Computed values

CoPd intermetallic (space group P6̄m2), point defect Ni(Pd) (site 1 of 2), doped with 6.25% nickel
functional: DFT-r2SCAN
density of states within about 0.4 eV of the Fermi energy: 0.874 states/eV per atom
spin polarization P close to the Fermi level: -66.76 %
net spin magnetization integrated over the cell: 36.52 μB
highest spin magnetic moment among all atomic sites: 2.245 μB

Co3Cu2Al2 (space group R3m)
functional: MACE-MPA-0 (machine-learned potential)
ΔH_f: 0.06 eV per atom

manganese zinc carbide (Mn₂ZnC) (space group R3m), (112̄0) facet, slab thickness = 8.4 Å
functional: MACE-MPA-0 (machine-learned potential)
surface energy σ: 2.05 J/m^2

FeMoO₄Cl (space group P4/nmm)
functional: PBEsol+DMFT
remark: not the ground state
calculated E_g: 2.54 eV

niobium cobalt silicide (NbCoSi) (space group Pnma)
functional: DFT-PBEsol
ΔH_f: -0.81 eV per atom

iron aluminum silicide (Fe₄AlSi₃) (space group P4/mmm), point defect Sn(Al), on 1 of 4 sublattice sites
functional: DFT-r2SCAN
density of states within about 0.4 eV of the Fermi energy: 0.256 states/eV per atom

NpNi2Ge2 (space group I4/mmm), (100) surface, 8.0 Å film
functional: PBEsol+SOC
remark: not the ground state
surface energy σ: 1.34 J/m^2

yttrium scandium sulfide (YScS₃) (space group Cmcm)
functional: DFT-r2SCAN
directionally averaged hole effective mass (harmonic mean): 0.572 mₑ
median of the energy distribution of optical transitions: 5.235 eV

Mg₃Cd₃S₄Te₂ (space group Pm), point defect Vac(Mg)× (site 1 of 3), relative to the pure elements, supercell of 24 atoms
functional: optB88-vdW
remark: doubtful: it includes the strain energy of another functional's geometry
E_f: 4.60 eV

Ni₂ZnSnPb₃ intermetallic (space group Cm)
functional: r2SCAN+rVV10
calculated E_g: 0.00 eV

BiSeBr (space group P6₃mc), ultrathin sheet, 1 ML
functional: rev-vdW-DF2
remark: doubtful
IP: 6.71 eV

ZrF4 (space group P21/c), (001) surface, 15.3 Å film
functional: sX-LDA
calculated E_g (direct): 7.204 eV